First-principles data

* bismuth scandate/potassium niobate heterojunction, coherently strained to (001)-oriented KNbO3: a dielectric-dependent hybrid + SOC hole barrier from the first layer into the second 0.596 eV, calculated first layer's gap 3.518 eV, calculated second layer's gap 2.889 eV
* La0.5Bi0.5LuO3/strontium zirconate heterojunction, coherently strained to (001)-oriented SrZrO3: a dielectric-dependent hybrid + SOC hole barrier from the first layer into the second 1.223 eV, calculated first layer's gap 3.939 eV, calculated second layer's gap 5.925 eV
* LaAlO3/LaGaO3 on LaAlO3(001): a dielectric-dependent hybrid + SOC hole barrier from the first layer into the second -0.139 eV, calculated first layer's gap 5.680 eV, calculated second layer's gap 5.348 eV
* KNb0.25Sb0.75O3/potassium niobate heterojunction, coherently strained to (001)-oriented PrScO3: a dielectric-dependent hybrid + SOC hole barrier from the first layer into the second -0.318 eV, calculated first layer's gap 2.754 eV, calculated second layer's gap 2.821 eV
* Al0.875Ga0.125N/Al0.0625Ga0.9375N on GaN(0001): HSE06 + SOC (remark: this method failed a lab check: barrier for holes) hole barrier from the first layer into the second -0.413 eV
* GaAsSb (43.75% Sb)/CdSSe (31.25% Se) heterojunction, coherently strained to (110)-oriented InP: HSE06 + SOC hole barrier from the first layer into the second 1.516 eV, calculated first layer's gap 0.653 eV, calculated second layer's gap 1.799 eV
* β-Ga2O3/β-(Al0.125Ga0.875)2O3 heterojunction, coherently strained to (−201)-oriented β-Ga2O3: a dielectric-dependent hybrid + SOC (remark: this method failed a lab check: barrier for holes) hole barrier from the first layer into the second 0.046 eV
* Al0.625Ga0.375As/Ge on GaAs(110): HSE06 + SOC hole barrier from the first layer into the second -0.996 eV, calculated first layer's gap 1.952 eV, calculated second layer's gap 0.711 eV
* β-(Al0.625Ga0.375)2O3/β-(Al0.375Ga0.625)2O3 heterojunction, coherently strained to (010)-oriented β-(Al0.375Ga0.625)2O3: a dielectric-dependent hybrid + SOC (remark: this method failed a lab check: barrier for holes) hole barrier from the first layer into the second -0.078 eV
* GaAsSb (12.5% Sb)/germanium heterojunction, coherently strained to (110)-oriented GaAs: HSE06 + SOC hole barrier from the first layer into the second -0.366 eV, calculated first layer's gap 1.073 eV, calculated second layer's gap 0.711 eV
* PbHf0.25Ge0.75O3/NaNb0.25Sb0.75O3 heterojunction, coherently strained to (001)-oriented PbHf0.25Ge0.75O3: a dielectric-dependent hybrid + SOC hole barrier from the first layer into the second 1.425 eV, calculated first layer's gap 3.110 eV, calculated second layer's gap 4.285 eV
* InGaN (12.5% In)/InAlN (12.5% In) heterojunction, coherently strained to (10−10)-oriented GaN: HSE06 + SOC (remark: this method failed a lab check: barrier for holes) hole barrier from the first layer into the second 0.548 eV
* strontium titanate/LaAl0.5Ga0.5O3 heterojunction, coherently strained to (001)-oriented SrTiO3: a dielectric-dependent hybrid + SOC hole barrier from the first layer into the second 0.251 eV, calculated first layer's gap 3.447 eV, calculated second layer's gap 5.631 eV
* K0.5Ag0.5Nb0.75Sb0.25O3/lead zirconate heterojunction, coherently strained to (001)-oriented PrScO3: a dielectric-dependent hybrid + SOC hole barrier from the first layer into the second -0.756 eV, calculated first layer's gap 2.929 eV, calculated second layer's gap 3.365 eV
* potassium tantalate/potassium niobate heterojunction, coherently strained to (001)-oriented KTaO3: a dielectric-dependent hybrid + SOC hole barrier from the first layer into the second -0.210 eV, calculated first layer's gap 3.775 eV, calculated second layer's gap 2.902 eV
* In0.4375Ga0.5625Sb/MgTe on CdSe0.25Te0.75(110): HSE06 + SOC (remark: a layer has next to no gap) hole barrier from the first layer into the second 1.635 eV, calculated first layer's gap -0.078 eV, calculated second layer's gap 3.019 eV
* Zn0.6875Mg0.3125S0.125Te0.875/In0.125Al0.5Ga0.375Sb heterojunction, coherently strained to (110)-oriented GaSb: HSE06 + SOC hole barrier from the first layer into the second -0.953 eV, calculated first layer's gap 2.096 eV, calculated second layer's gap 1.055 eV
* strontium stannate/lanthanum scandate heterojunction, coherently strained to (001)-oriented BaTiO3: a dielectric-dependent hybrid + SOC hole barrier from the first layer into the second -0.701 eV, calculated first layer's gap 4.503 eV, calculated second layer's gap 6.198 eV
* Ca0.5Pb0.5HfO3/Ba0.5Sr0.5TiO3 heterojunction, coherently strained to (001)-oriented Ca0.5Pb0.5HfO3: a dielectric-dependent hybrid + SOC hole barrier from the first layer into the second 0.591 eV, calculated first layer's gap 4.387 eV, calculated second layer's gap 3.135 eV
* gallium arsenide/SiGe (96.875% Ge) heterojunction, coherently strained to (110)-oriented Ge: HSE06 + SOC hole barrier from the first layer into the second -0.567 eV, calculated first layer's gap 1.306 eV, calculated second layer's gap 0.724 eV
* PbHf0.25Sn0.75O3/potassium niobate heterojunction, coherently strained to (001)-oriented PbHf0.25Sn0.75O3: a dielectric-dependent hybrid + SOC hole barrier from the first layer into the second 0.222 eV, calculated first layer's gap 3.796 eV, calculated second layer's gap 2.732 eV
* gallium arsenide/ZnSTe (37.5% Te) heterojunction, coherently strained to (110)-oriented GaAs: HSE06 + SOC hole barrier from the first layer into the second 0.528 eV, calculated first layer's gap 1.304 eV, calculated second layer's gap 1.987 eV
* PbSn0.5Ti0.5O3/potassium tantalate heterojunction, coherently strained to (001)-oriented SrTiO3: a dielectric-dependent hybrid + SOC hole barrier from the first layer into the second 1.024 eV, calculated first layer's gap 3.077 eV, calculated second layer's gap 3.854 eV
* sodium niobate/silver tantalate heterojunction, coherently strained to (001)-oriented SrTiO3: a dielectric-dependent hybrid + SOC hole barrier from the first layer into the second -0.717 eV, calculated first layer's gap 3.481 eV, calculated second layer's gap 3.285 eV
* β-Al1.5In0.25Ga0.25O3/β-(Al0.75Ga0.25)2O3 heterojunction, coherently strained to (010)-oriented β-Al1.25Ga0.75O3: a dielectric-dependent hybrid + SOC (remark: this method failed a lab check: barrier for holes) hole barrier from the first layer into the second -0.051 eV
* β-AlGaO3/β-Ga2O3 heterojunction, coherently strained to (001)-oriented β-Ga2O3: a dielectric-dependent hybrid + SOC (remark: this method failed a lab check: barrier for holes) hole barrier from the first layer into the second -0.140 eV
* barium stannate/barium zirconate heterojunction, coherently strained to (001)-oriented BaZrO3: a dielectric-dependent hybrid + SOC hole barrier from the first layer into the second -0.091 eV, calculated first layer's gap 2.642 eV, calculated second layer's gap 5.163 eV
* InAlN (12.5% In)/AlGaN (37.5% Al) heterojunction, coherently strained to (0001)-oriented GaN: HSE06 + SOC (remark: this method failed a lab check: barrier for holes) hole barrier from the first layer into the second -0.230 eV
* MgZnO (25% Mg)/MgZnO (12.5% Mg) heterojunction, coherently strained to (0001)-oriented Mg0.25Zn0.75O: HSE06 + SOC (remark: this method failed a lab check: barrier for holes) hole barrier from the first layer into the second -0.102 eV
* yttrium indium oxide/lead zirconate heterojunction, coherently strained to (001)-oriented BiScO3: a dielectric-dependent hybrid + SOC hole barrier from the first layer into the second -0.693 eV, calculated first layer's gap 4.778 eV, calculated second layer's gap 3.343 eV
* β-Ga2O3/β-Al0.75In0.25GaO3 heterojunction, coherently strained to (001)-oriented β-Al0.75Ga1.25O3: a dielectric-dependent hybrid + SOC (remark: this method failed a lab check: barrier for holes) hole barrier from the first layer into the second -0.010 eV
* Sr0.5Pb0.5HfO3/Ba0.5Ca0.5Sn0.75Ti0.25O3 heterojunction, coherently strained to (001)-oriented Ba0.5Ca0.5Sn0.75Ti0.25O3: a dielectric-dependent hybrid + SOC hole barrier from the first layer into the second 1.170 eV, calculated first layer's gap 3.915 eV, calculated second layer's gap 4.977 eV